Simulation summary

* Ba3Mn2O8 in R-3m: DFT-HSE06 calculated minimum direct band gap 3.68 eV